DFT results

At the PET-OMat-S (machine-learned potential) level, NiAl5 in P4/mmm shows an average volume per atom of 14.9 Å^3/atom. At the PET-MAD-S 1.6 (machine-learned potential) level, Ti5MoC3N3 in P3m1 shows an average volume per atom of 9.9 Å^3/atom. At the DFT (r2SCAN) level, TlRbCs2F4 in P2/m (remark: doubtful) shows a hole effective mass m_h* harmonically averaged over directions of 1.666 m_0. At the DFT (r2SCAN) level, Ni2Co3Fe in P2/m shows a magnetic moment per atom of 1.62 μB/atom. According to r²SCAN+D3(BJ)-ATM, Sn2Mg2GeO8 in C2 (remark: without LO-TO splitting) has a highest-frequency Γ mode without LO–TO splitting of 709 cm⁻¹. According to PET-OMat-S+D3(BJ) (machine-learned potential), CoAgS2 in C2/m has a bulk modulus of 101 GPa. According to vdW-DF2, ordered In0.75Ga0.25Bi in P-4m2 has a calculated E_g of 0.00 eV. According to DFT (r2SCAN), ordered Ga0.6Al0.4Bi in I-4m2 has an average volume per atom of 32.2 Å^3/atom. According to rVV10, AgCuS4O10 in P-1 has a G_H of 5.17 GPa, a VRH-averaged elastic modulus E of 14.16 GPa and a Poisson's ratio ν_H in the Hill approximation of 0.370. According to PET-OMat-S (machine-learned potential), In3Ti5 in Cmmm has a G_H of 34.52 GPa, a VRH-averaged elastic modulus E of 92.16 GPa, a Poisson's ratio ν_H in the Hill approximation of 0.335, a longitudinal wave velocity of the polycrystalline aggregate of 4.641 km/s, a polycrystalline transverse sound velocity of 2.313 km/s and a Debye characteristic temperature from elastic data of 290.7 K. At the DFT (r2SCAN) level, WSi2C3 in P3m1 shows an average volume per atom of 11.2 Å^3/atom. According to hybrid DFT (HSE06), Ag5Hf in P4/mmm has a density of states within about 0.4 eV of the Fermi energy of 0.449 states/eV per atom. At the hybrid DFT (HSE06) level, ordered In0.2Al0.8As0.4Sb0.6 in Cm (+2% strain along [010], no Poisson relaxation) (remark: without LO-TO splitting) shows a highest-frequency Γ mode without LO–TO splitting of 339 cm⁻¹. According to PET-OMat-S (machine-learned potential), WSnCu6Se4S4 in Imm2 ((010)-plane biaxial strain: +2.4%) (remark: without LO-TO splitting) has a highest-frequency Γ mode without LO–TO splitting of 405 cm⁻¹. At the rVV10 level, Hf2SiAsTe2 in P-4m2 shows an average volume per atom of 23.8 Å^3/atom. At the mBEEF level, ordered Sc0.25Ga0.25Al0.5N in Pm (at a pressure of 8 GPa) shows a calculated lowest direct band-gap energy E_dir of 3.898 eV.